HSE gives Sb(i)^0 in rhombohedral Ti2SbS [R3m] (52-atom cell, μi = μi(pure element)) (remark: doubtful: it includes the strain energy of another functional's geometry) an E_f of 5.66 eV.

r²SCAN predicts that H(i)^0 in hexagonal Ti5P3 [P6_3/mcm] (32-atom cell, P-rich growth conditions) has an E_f of -0.42 eV.

r2SCAN+SOC gives a neutral Sc vacancy (next to 2 As and 4 Te) in Sc4AsTe4 [C2/m] (27-atom cell, from the pure elements) (remark: doubtful: it includes the strain energy of another functional's geometry) an E_f of 2.77 eV.

SOGGA11 gives V(Pd)^0 in hexagonal Ca2Pd3Ag [P6_3/mmc] (36-atom cell, μi = μi(pure element)) (remark: doubtful: it includes the strain energy of another functional's geometry) an E_f of 1.64 eV.

SevenNet-l3i5 (machine-learned potential) gives a neutral Ba vacancy in BaPt2CuGa4 [R-3m] (32-atom cell, from the pure elements) an E_f of 2.06 eV.

PET-OMAD-S (machine-learned potential) gives V(C)^0 in hexagonal Sc4GeC2Bi [P-6m2] (32-atom cell, μi = μi(pure element)) an E_f of 1.66 eV.

GGA-PBEsol predicts that a neutral Ag interstitial in NaAgC2 [P4/mmm] (32-atom cell, from the pure elements) has an E_f of 1.08 eV.

GGA-PBEsol predicts that a neutral In-on-Al antisite in Ba2In7Al [P-4m2] (40-atom cell, from the pure elements) has an E_f of -0.35 eV.

HSE gives a neutral Al-on-Ti antisite (site 1 of 2) in Ti6CuAl [P-6m2] (24-atom cell, from the pure elements) (remark: doubtful: it includes the strain energy of another functional's geometry) an E_f of -0.61 eV.

r²SCAN gives S(i)^0 in trigonal Nb2CuCS2 [P3m1] (24-atom cell, μi = μi(pure element)) an E_f of 2.95 eV.

r2SCAN+SOC predicts that a neutral Zn vacancy (next to 3 Pd and 9 Zn) in PdZn5 [P-62m] (36-atom cell, Pd-rich) has an E_f of 0.65 eV.

LAK predicts that V(Mg)^0 (site 1 of 2) in rhombohedral Mg2ZrSnO6 [R3] (40-atom cell, μi = μi(pure element)) (remark: doubtful: it includes the strain energy of another functional's geometry) has an E_f of 9.47 eV.

MACE-MPA-0 (machine-learned potential) gives Si(i)^0 in cubic U4Re7Si6 [Im-3m] (34-atom cell, μi = μi(pure element)) an E_f of 3.39 eV.

GGA-PBEsol gives Si(Ti)^0 (site 1 of 3) in monoclinic Ti3SiO8 [Pm] (24-atom cell, μi = μi(pure element)) an E_f of 1.12 eV.

AM05 predicts that V(Mo)^0 (next to 1 Mo and 7 Nb) in trigonal Nb4Mo5 [P-3m1] (36-atom cell, Nb-rich growth conditions) (remark: doubtful: it includes the strain energy of another functional's geometry) has an E_f of 3.37 eV.

SevenNet-l3i5 (machine-learned potential) gives V(S)^0 in cubic Sc4SeS3 [Pm-3m] (32-atom cell, μi = μi(pure element)) an E_f of 4.32 eV.

PET-OMAD-S (machine-learned potential) gives Ge(C)^0 (site 1 of 4) in trigonal Ge7SiC4 [P3m1] (36-atom cell, μi = μi(pure element)) an E_f of -0.52 eV.

HSE predicts that a neutral F interstitial in KNbO3 [Amm2] (30-atom cell, from the pure elements) has an E_f of 0.95 eV.

r²SCAN predicts that Al(Ga)^0 (site 1 of 2) in orthorhombic In3Ga2Al3N8 [Cmm2] (32-atom cell, μi = μi(pure element)) has an E_f of -1.87 eV.

MS-B86bl gives V(Se)^0 (site 1 of 3) in trigonal NbW2S3Se3 [P3m1] (36-atom cell, μi = μi(pure element)) (remark: doubtful: it includes the strain energy of another functional's geometry) an E_f of 1.65 eV.

GGA-PBEsol gives Pd(Fe)^0 in tetragonal Fe4RhPd4 [I4/mmm] (27-atom cell, μi = μi(pure element)) an E_f of -0.37 eV.

MACE-MPA-0 (machine-learned potential) predicts that a neutral Au vacancy (10-fold site) in Ti3Au4 [I4/mmm] (35-atom cell, Au-rich) has an E_f of 1.33 eV.

r2SCAN+D3(BJ)-ATM predicts that a neutral O interstitial in TiNbV [P4/nmm] (24-atom cell, from the pure elements) has an E_f of -3.35 eV.

PET-OMat-S (machine-learned potential) gives Ca(Al)^0 in rhombohedral Ca2RhAl3 [R-3m] (24-atom cell, μi = μi(pure element)) an E_f of 1.86 eV.

HSE predicts that V(La)^0 (next to 4 As, 4 Ge and 8 Pd) in tetragonal La2Pd4Ge3As [P4mm] (30-atom cell, μi = μi(pure element)) (remark: doubtful: it includes the strain energy of another functional's geometry) has an E_f of 5.04 eV.

GGA-PBEsol gives V(La)^0 (next to 4 Cl and 2 In) in monoclinic La4InCl5 [C2/m] (30-atom cell, μi = μi(pure element)) an E_f of 1.41 eV.

PET-MAD-S 1.6 (machine-learned potential) gives V(Au)^0 in orthorhombic Sc5Rh2Au [Fmmm] (32-atom cell, μi = μi(pure element)) (remark: doubtful: it relaxed to a cell whose proportions differ from the given one's by over 8%) an E_f of 2.77 eV.

optB88-vdW predicts that V(S)^0 (site 1 of 8) in trigonal NbW2SnS8 [P3m1] (36-atom cell, μi = μi(pure element)) (remark: doubtful: it includes the strain energy of another functional's geometry) has an E_f of 4.01 eV.

PET-OMat-S (machine-learned potential) predicts that a neutral Zn vacancy (site 1 of 2) in Pd12Zn3Bi [P4/mmm] (32-atom cell, from the pure elements) has an E_f of 2.33 eV.

r²SCAN gives V(Rh)^0 in tetragonal SrRhGe2Si [I4mm] (45-atom cell, μi = μi(pure element)) an E_f of 2.51 eV.

r²SCAN predicts that a neutral Li interstitial in Sn3Br2I4 [P-3m1] (36-atom cell, from the pure elements) (remark: doubtful: it includes the strain energy of another functional's geometry) has an E_f of -0.37 eV.

GGA-PBEsol gives V(In)^0 (site 3 of 5) in orthorhombic In5PAsSb3 [Imm2] (30-atom cell, μi = μi(pure element)) an E_f of 2.07 eV.